vdW-DF2 gives Cd3Pd [Pm-3m] (uniaxial strain ε = +1.5% along [001]) a lowest optical phonon frequency at Γ (imaginary shown as negative) of 56.47 1/cm.